DFT results

With LAK on r2SCAN geometries, we obtain for an O atom (bonded to 1 In, 1 Ga and 2 Zn at 1.93 to 2.11 Å) in amorphous InGaZnO4 (cooled at 270 K/ps) (defect-free, quenched sample 1) (remark: such values missed their lab check; a learned potential made the glass) a ¹⁷O quadrupole coupling C_Q (eQV_zz/h) of -1.82 MHz.